Compound & Space group & Case & Theory & Remark & Result \\
\hline
Mo3S2Se4 & - & neutral Mo vacancy (next to 1 S and 5 Se) in a sheet, 27-atom simulation cell & DFT-PBEsol & doubtful & conduction band minimum below the vacuum level 4.8 eV \\
In3AlAs2Sb2 & No. 156 & Se-for-Sb substitution (site 2 of 2), 1 out of 8 & DFT (LDA) & doubtful: it includes the strain energy of another functional's geometry & substitution energy -0.4 eV \\